{"formula": "1T-SnSSe", "case": "neutral tin-on-selenium antisite, 27-atom simulation cell, with respect to the elemental phases", "xc": "r2SCAN+D3(BJ)", "remark": "doubtful: it includes the strain energy of another functional's geometry", "formation energy [eV]": 2.16}